DFT results

Crystal & Case & Theory & Remark & d(Si–H) between the attacked and leaving atoms [Å] & Si–O distance (attacked atom to the molecule's O) [Å] & Distance d(O–H) between the molecule's O and the H being transferred [Å] & Separation between the leaving and transferred hydrogen atoms [Å] \\
\hline
amorphous SiC:H with a hydrogen content of 42 at.% (simulation cell Si$_{40}$C$_{44}$H$_{60}$) & reaction Si-H + CH3OH → Si-OCH3 + H2 of one molecule with one Si-H bond, at one 1.48 Å bond picked as typical, with the attacked Si bonded to 1 H, 1 C and 2 Si, and the leaving H to 1 Si, with the molecule beside it, before it reacts & r2SCAN+rVV10 & the glass is a bond-switching model & 1.49 & 4.06 & 0.97 & 2.59 \\